DFT results

The (1 1 0) surface of Ti₅Zn₄Al [P4/mmm] (7.9 Å film) was studied in DFT-r2SCAN, where its near-Fermi-level density of states (DOS, window half-width ≈ 0.2 eV) equals 0.583 states/eV per atom, its spin polarisation near the Fermi level equals 2.30 % and its highest spin moment of any atom equals 1.287 μ_B.
Within DFT-HSE06, the (112̄0) surface of SrAu₂AgZn₂ [P3̄m1] (6.7 Å film) (remark: doubtful) is found to have a near-Fermi-level density of states (DOS, window half-width ≈ 0.2 eV) of 0.232 states/eV per atom.
Within DFT-HSE06, YCo₂Si₂ [I4/mmm] is found to have a near-Fermi-level density of states (DOS, window half-width ≈ 0.2 eV) of 0.227 states/eV per atom.
Within DFT-HSE06, the (0001) surface of Ta₂NbCo₉ [R3̄m] (12.3 Å film) is found to have a near-Fermi-level density of states (DOS, window half-width ≈ 0.2 eV) of 0.288 states/eV per atom, a spin polarisation near the Fermi level of 0.64 % and a highest spin moment of any atom of 1.761 μ_B.
Within SCAN+rVV10, the (110) surface of MgPd8 [I4/mmm] (11.7 Å film) is found to have a near-Fermi-level density of states (DOS, window half-width ≈ 0.2 eV) of 1.190 states/eV per atom.
The (101̄0) surface of Ti₂Ru₃Ga [P3̄m1] (3.7 Å film) was studied in r²SCAN+SOC (remark: doubtful), where its near-Fermi-level density of states (DOS, window half-width ≈ 0.2 eV) equals 1.045 states/eV per atom.
The (11-20) surface of HfZr2N [R-3m] (6.4 Å film) was studied in DFT-HSE06, where its near-Fermi-level density of states (DOS, window half-width ≈ 0.2 eV) equals 0.682 states/eV per atom.
Within r²SCAN+D3(BJ)-ATM, the (110) surface of CaSc4Pd5 [P4/mmm] (7.0 Å film) is found to have a near-Fermi-level density of states (DOS, window half-width ≈ 0.2 eV) of 0.602 states/eV per atom.
A (001) slab of Zr₃Au₂Zn₄ (about 14 Å thick ({10-11} on the underlying hexagonal axes), with Hg for the outermost Zn) was studied in HSE12s, where its near-Fermi-level density of states (DOS, window half-width ≈ 0.2 eV) equals 0.504 states/eV per atom.
Within DFT-HSE06, the (112̄0) surface of Hf₂ZrNbN₄ [R3̄m] (4.7 Å film) is found to have a near-Fermi-level density of states (DOS, window half-width ≈ 0.2 eV) of 0.481 states/eV per atom.
The (0 1 0) surface of BaLa₅Sb₆ [C2/m] (20.8 Å film) was studied in BLYP (remark: doubtful: the cells may differ in a second way, such as a distortion that only some of them made, so their differences needn't come from the stated change), where its near-Fermi-level density of states (DOS, window half-width ≈ 0.2 eV) equals 0.285 states/eV per atom.
The (001) surface of Sc2IrO6 [P42/mnm] (4.7 Å film) was studied in DFT-r2SCAN, where its near-Fermi-level density of states (DOS, window half-width ≈ 0.2 eV) equals 0.692 states/eV per atom.
Within DFT-PBEsol, the (1 0 0) surface of ScNb₂B₄ [Immm] (7.8 Å film) is found to have a near-Fermi-level density of states (DOS, window half-width ≈ 0.2 eV) of 0.475 states/eV per atom.
The (112̄0) surface of Nb₄W₂Mo₃ [P3̄m1] (9.0 Å film) was studied in r²SCAN+SOC, where its near-Fermi-level density of states (DOS, window half-width ≈ 0.2 eV) equals 0.762 states/eV per atom.
Within DFT-PBEsol, the (0 1 0) surface of AgIn₅ [Cmmm] (19.6 Å film) (remark: doubtful) is found to have a near-Fermi-level density of states (DOS, window half-width ≈ 0.2 eV) of 0.380 states/eV per atom.
The (112̄0) surface of Mo₄InGeC₂ [P6̄m2] (4.7 Å film) was studied in DFT-r2SCAN, where its near-Fermi-level density of states (DOS, window half-width ≈ 0.2 eV) equals 0.680 states/eV per atom.